| crystal | symmetry | case | functional | result |
|---|---|---|---|---|
| CeScSi | I4/mmm | biaxially strained by -3% in the (001) plane | DFT-PBEsol | lowest zone-center optical phonon frequency (negative if imaginary) 60.25 cm⁻¹ |
| Bi₂NaO₆Sc | R3 | biaxially strained by +3% in the (0001) plane, cell otherwise fixed | DFT-r2SCAN | lowest zone-center optical phonon frequency (negative if imaginary) 91.71 cm⁻¹ |
| As₂CuIn₃S₂ | P4̄m2 | using the CuIn₃P₂S₂ cell parameters | DFT-r2SCAN | lowest zone-center optical phonon frequency (negative if imaginary) 38.11 cm⁻¹ |
| Mg₄O₅Zn | C2/m | - | PET-MAD-S 1.6 (machine-learned potential) | lowest zone-center optical phonon frequency (negative if imaginary) 155.7 cm⁻¹; orientation-averaged phonon thermal conductivity at 300 K 13.93 W/m-K; isotopically pure lattice thermal conductivity κ_pure at 300 K, averaged over x, y and z 14.52 W/m-K |
| BaBr₃Cs | Pnma | - | DFT-PBEsol | lowest zone-center optical phonon frequency (negative if imaginary) 17.28 cm⁻¹; mean electronic dielectric constant ε∞ 3.091; directionally averaged long-wavelength refractive index 1.758 |
| Na2Rh | Fm-3m | at 2 GPa | DFT-PBEsol | lowest zone-center optical phonon frequency (negative if imaginary) 171.4 cm⁻¹ |
| Cu₄InMg | F4̄3m | - | SG4 | lowest zone-center optical phonon frequency (negative if imaginary) 96.01 cm⁻¹ |
| As₂Ga₅P₂Sb | R3m | biaxially strained by -0.5% in the (101̄0) plane | PET-OMAD-S (machine-learned potential) | lowest zone-center optical phonon frequency (negative if imaginary) 37.30 cm⁻¹ |